We ran PBEsol on rescaled r2SCAN geometries on I trapped at a vacancy in W (Pm-3n) (the lowest of the inequivalent W sites, I next to 14 W, including the vacancy's formation, I taken from HI with release of H2) (remark: not checked against measurements) and found that its dissolution energy neglecting zero-point vibrations is 4.36 eV and its E_sol incl. r2SCAN ZPE is 4.37 eV.

We ran r2SCAN on HSE06 geometries on Ga on Mg's site next to a vacancy of O in MgO (Fm-3m) (charge 0, spin 1/2, about C4v symmetry, nucleus: Mg with 6 O at 2.03 to 2.12 Å, 4.25 Å from the atom with the most spin, mean of 4 alike) and found that its magnesium-25 quadrupole coupling constant eQV_zz/h is -4.21 MHz and its N↑ − N↓ in the atom's Voronoi cell is 0.004 electrons.